Simulation summary

compound & symmetry & method & remark & formation energy [eV atom⁻¹] \\
\hline
Nb2Ru3Cu3 & P-3m1 & vdW-DF-cx & doubtful: it includes the strain energy of another functional's geometry & -0.1 \\
scandium arsenate & Cmcm & DFT (PBEsol) & - & -2.3 \\
IrRuCo2Ni4Al8 & Fmm2 & r2SCAN meta-GGA & doubtful: it includes the strain energy of another functional's geometry & -0.7 \\
magnesium orthovanadate & Cmce & DFT-LDA & doubtful: it includes the strain energy of another functional's geometry & -3.0 \\
NbSnPb & Cc & optB88-vdW & doubtful: it includes the strain energy of another functional's geometry & 0.0 \\
Pt2Sc2Se7 & Fd-3m & r2SCAN meta-GGA & - & -1.0 \\
Ga3In2P2Sb3 & Cm & HSE06 hybrid DFT & - & -0.3 \\
GaAlCuTi6 & P-6 & BEEF-vdW & - & -0.2 \\
Cu5Ni & C2/m & DFT-LDA & doubtful: it includes the strain energy of another functional's geometry & 0.0 \\
Al2Y4La & R-3m & HSE06 hybrid DFT & doubtful: it includes the strain energy of another functional's geometry & -0.3 \\
YPt2Ge & P63/mmc & r2SCAN meta-GGA & - & -1.0 \\
PtNiCo3Fe3 & C2/m & AM05 & doubtful: it includes the strain energy of another functional's geometry & 0.0 \\
Fe4ZrHf3 & P4/mmm & MACE-MPA-0 (machine-learned potential) & - & -0.3 \\
Cr3B2 & P4/mbm & r2SCAN meta-GGA & doubtful: it includes the strain energy of another functional's geometry & -0.3 \\
Mn5BeTe6 & Cm & SCAN+rVV10 & not the ground state; doubtful: it includes the strain energy of another functional's geometry & -0.4 \\
GdPtSi & I41md & r2SCAN meta-GGA & doubtful: it includes the strain energy of another functional's geometry & -1.2 \\
CrZr2N3 & Immm & r2SCAN meta-GGA & - & -1.5 \\
PbCu3Nb12 & Fm-3 & PET-MAD-S 1.6 (machine-learned potential) & - & 0.1 \\
TlNaO2 & I41/amd & r2SCAN+D3(BJ) & - & -1.3 \\
Hf2PtS2Se4 & Cm & r2SCAN+D3(BJ) & - & -1.2 \\
Ni4Ba4SiGe7 & Cm & PET-OMat-S (machine-learned potential) & - & -0.4 \\
Sn3Ge5C2 & Imm2 & rev-vdW-DF2 & - & 0.6 \\
Zn2SrGeSi & I4mm & HSE06 hybrid DFT & doubtful: it includes the strain energy of another functional's geometry & -0.3 \\
In2AlB3P3Sb3 & P31m & HSE06 hybrid DFT & - & 0.0 \\